Computed values

At the PBEsol on HSE06 geometries level, Y at the Hf position complexed with Zr at the Hf position in o-hafnium oxide (space group Pca2₁) (charge 0, spin 1/2, about C1 symmetry, nucleus: O with 3 Hf at 2.13 to 2.25 Å and 1 O at 2.35 Å, with the most spin) (remark: the electron may be partly the host's own) shows a ¹⁷O Fermi contact term of -27.5 MHz, an anisotropic ¹⁷O hyperfine coupling constant b (A∥ = a + 2b) of -67.6 MHz, a ¹⁷O C_Q of -6.01 MHz and a site spin magnetisation (Voronoi-cell integration) of 0.440 electrons.